Calculated properties

| Compound | Case | Method | Remark | E_B(Br 3d5/2) (E_F = 0, calibrated to one experimental line) [eV] |
|---|---|---|---|---|
| bare, unpassivated (100) TiN | Br atom (bonded to Si, and to Ti of the surface; one of 4 alike) of intact adsorbed SiBr4, adsorbate coverage of 0.86 per nm² | PBEsol ΔSCF on r²SCAN+rVV10 geometries | its lab check passed, but had no case like this; partly dissociated, with a bond stretched by over 18%; at best metastable, as a reacted form is lower | 68.72 |